DFT results

## clean (111) facet of bixbyite-structured In₂O₃, Cl atom (bonded to 3 In of the surface) of the adsorbed product of the step MoO2Cl2 → MoO2Cl* + Cl*, coverage 0.56 per nm²
HSE06 ΔSCF on r2SCAN+rVV10 geometries results
remark: not checked against measurements; the product may have lower forms
ΔBE(Cl 2p3/2) vs. Cl bonded to Mo in MoO₂Cl₂(g): -2.04 eV

## bare Cu(111) slab, Cl atom (bonded to Mo, and to 2 Cu of the surface; one of 2 alike) of intact adsorbed MoCl5, coverage 1.14 per nm²
RPBE ΔSCF on r2SCAN+rVV10 geometries results
remark: not checked against measurements; may include a change of magnetic state
Cl 2p3/2 core-electron binding energy shift (ΔCEBE) relative to Cl bound to H in an isolated HCl molecule once the adsorbate-free substrate's work function is added: -4.26 eV

## β-Si3N4(10-10) with 4.5 NH2 and 4.5 NH per nm², Cl atom (no bond to the surface; accepting 3 H bonds from N) of reacted HCl (split into Cl (with no bond to the surface) and H (on N)), coverage 0.76 per nm²
r2SCAN ΔSCF on r2SCAN+rVV10 geometries results
remark: not checked against measurements; other products may be lower
ΔBE(Cl 2p3/2) vs. Cl bonded to H in HCl(g): -6.00 eV
initial-state term of ΔEB(Cl 2p3/2) relative to Cl attached to H in HCl gas: -3.56 eV
screening contribution to the Cl 2p3/2 binding energy shift with respect to Cl bound to H in gaseous HCl: -2.44 eV

## bare Ru(0001) slab, Cl atom (in Cl4Ta; bonded to Ta, and to Ru of the surface; one of 3 alike) of the adsorbed product of the step TaCl5 → TaCl4* + Cl*, coverage 0.99 per nm²
r2SCAN ΔSCF on r2SCAN+rVV10 geometries results
remark: not checked against measurements; the product may have lower forms
Cl 2p3/2 XPS chemical shift (work function of the adsorbate-free surface added) from the average of the chemically distinct Cl atoms bonded to Ta in gas-phase TaCl₅: -2.09 eV
initial-state part of the Cl 2p3/2 shift (relative to Cl bonded to Ta in gaseous TaCl5, the mean over its unlike such atoms, after adding the adsorbate-free surface's work function): 0.30 eV
final-state (screening) part of the Cl 2p3/2 shift (relative to Cl bonded to Ta in gaseous TaCl5, the mean over its unlike such atoms, after adding the adsorbate-free surface's work function): -2.39 eV

## clean (110) surface of RuAl, Cl atom (bonded to Al and 2 Ru of the surface) of reacted AlCl3 (split into AlCl2 (on Ru) and Cl (on Al and Ru)), coverage 1.00 per nm²
RPBE ΔSCF on r2SCAN+rVV10 geometries results
remark: not checked against measurements; other products may be lower
Cl 2p3/2 core-electron binding energy shift (ΔCEBE) relative to Cl bound to Al in an isolated AlCl₃ molecule once the adsorbate-free substrate's work function is added: -2.87 eV

## amorphous SiO2 with 4.1 OH per nm², Cl atom (bonded to Al; accepting an H bond from O) of intact adsorbed AlMe2Cl, coverage 0.69 per nm²
HSE06 ΔSCF on r2SCAN+rVV10 geometries results
remark: not checked against measurements; one small patch, and a learned potential made the glass; the surface is metastable, as it has a lower form
core-level Cl 2p3/2 binding-energy shift (relative to Cl bonded to Al in gaseous AlMe2Cl): -1.07 eV

## surface-hydroxylated m-HfO₂(1̄11) (2.3 OH_t and 2.3 OH_br per nm²), Cl atom (bonded to Hf of the surface; accepting an H bond from O) of reacted SiCl4 (split into Cl3Si (on Hf and O) and Cl (on Hf)), coverage 0.76 per nm²
PBEsol ΔSCF on r2SCAN+rVV10 geometries results
remark: not checked against measurements; other products may be lower
ΔBE(Cl 2p3/2) vs. Cl bonded to Si in SiCl₄(g): -3.89 eV

## pristine surface of amorphous InGaZnO₄, Cl atom (bonded to Si, and to Zn of the surface) of intact adsorbed SiMe3Cl, coverage 0.86 per nm²
HSE06 ΔSCF on r2SCAN+rVV10 geometries results
remark: not checked against measurements; one small patch, and a learned potential made the glass; at best metastable, as a reacted form is lower
shift in chlorine 2p3/2 binding energy from that of chlorine bonded to silicon in trimethylchlorosilane (TMCS) vapor: 0.94 eV

## bare Ir(111) slab, Cl atom (bonded to 3 Ir of the surface) of reacted Si2Cl6 (split into Cl2Si (on Ir), Cl3Si (on Ir) and Cl (on Ir)), coverage 0.98 per nm²
RPBE ΔSCF on r2SCAN+rVV10 geometries results
remark: not checked against measurements; other products may be lower
Cl 2p3/2 core-electron binding energy shift (ΔCEBE) relative to Cl bound to Si in an isolated Si₂Cl₆ molecule once the adsorbate-free substrate's work function is added: -2.20 eV

## O(2×1)/Mo(110) with threefold-hollow adsorption at θ_O = 0.5, Cl atom (bonded to Mo; Cl-Mo 2.23 Å; one of 2 alike) of intact adsorbed MoCl5, coverage 0.89 per nm²
PBEsol ΔSCF on r2SCAN+rVV10 geometries results
remark: not checked against measurements; partly dissociated, with a bond stretched by over 18%; at best metastable, as a reacted form is lower
Cl 2p3/2 core-electron binding energy shift (ΔCEBE) relative to Cl bound to H in an isolated HCl molecule once the adsorbate-free substrate's work function is added: -3.84 eV

## a-Al₂O₃ with OH coverage of 7.2 nm⁻², Cl atom (in Cl2Si; bonded to Si; one of 2 alike) of reacted SiCl2 (turned into Cl2HOSi (with OH from the slab, on Al)), coverage 0.90 per nm²
r2SCAN ΔSCF on r2SCAN+rVV10 geometries results
remark: not checked against measurements; one small patch, and a learned potential made the glass; the surface is metastable, as it has a lower form; other products may be lower
ΔBE(Cl 2p3/2) vs. Cl bonded to Si in SiCl₂(g): -1.90 eV
initial-state term of ΔEB(Cl 2p3/2) relative to Cl attached to Si in SiCl₂ gas: -1.13 eV
screening contribution to the Cl 2p3/2 binding energy shift with respect to Cl bound to Si in gaseous SiCl₂: -0.77 eV

## O-terminated TiN(111) (1 ML of O on the sites of the next N layer, with H on one third of the O atoms), Cl atom (bonded to B; accepting an H bond from O; one of 3 alike) of intact adsorbed BCl3, coverage 1.08 per nm²
PBEsol ΔSCF on r2SCAN+rVV10 geometries results
remark: not checked against measurements; an idealized termination
Cl 2p3/2 core-electron binding energy shift (ΔCEBE) relative to Cl bound to B in an isolated BCl₃ molecule once the adsorbate-free substrate's work function is added: -3.98 eV